Simulation summary

CsBaClBr₂ (space group P4/mmm, #123) was studied in PBE, where its E_form equals -2.17 eV per atom.